First-principles data

We ran DFT-PBEsol on Ta₉Sn₂Pb intermetallic (C2/m, No. 12) and found that its density of states within about 0.4 eV of the Fermi energy is 0.695 states/eV per atom, its Γ-point frequency of the computational cell's topmost phonon branch is 210.2 1/cm and its mixing energy relative to Ta₃Sn and Ta₃Pb in the P4/mmm structure is -0.112 meV/atom.
When In₅N₂P₂Sb (R3m, No. 160) is calculated with DFT-HSE06, the calculated band gap Eg is 0.00 eV.
When ZnAsSe (P-3m1, No. 164) is calculated with OFR2, the V/N is 25.1 A^3/atom.
When K₇TaO₆ (potassium tantalum oxide) (R3, No. 146) is calculated with OFR2, the calculated lowest direct bandgap is 2.216 eV.
We ran DFT-r2SCAN on K₂LiScI₆ (potassium lithium scandium iodide) (I4/m, No. 87) and found that its formation energy per atom is -1.66 eV/atom.
We ran DFT-PBEsol on Ca₃ZnAl₃In₂ intermetallic (P-62m, No. 189) (remark: without LO-TO splitting) and found that its highest-frequency Γ mode without LO–TO splitting is 251 1/cm.
When LaTaAs (P4/nmm) is calculated with HSEsol (remark: doubtful), the density of states within about 0.2 eV of the Fermi energy is 0.675 states/eV per atom.
We ran DFT (LDA) on Ti₄Ru₄C₃N (I4mm, No. 107) and found that its density of states within about 0.4 eV of the Fermi energy is 0.549 states/eV per atom.
When TaF₄ (tantalum fluoride) (I4/mmm, No. 139) (-1% (001) biaxial strain) is calculated with r2SCAN+D3(BJ), the V/N is 12.7 A^3/atom.
We ran DD-r2SCANH+SOC on Al₄SiGe₃O₁₄ (R-3m, No. 166) and found that its calculated band gap Eg is 5.98 eV.
We ran DFT-r2SCAN on Pb5SSe4 (C2/m) and found that its min. optical phonon freq. at Γ (imag. as negative) is 24.83 1/cm.
When Hf₂PtPd intermetallic (P4/mmm, No. 123) is calculated with DFT-r2SCAN, the theoretical density is 15.08 g/cm³, the average nearest-neighbor distance ⟨dNN⟩ is 2.866 Å, the lattice constant a is 4.684 Å, the cell parameter along the c axis is 3.306 Å and the avg. NN distance at the Hf site (12 neighbors) is 3.014 Å.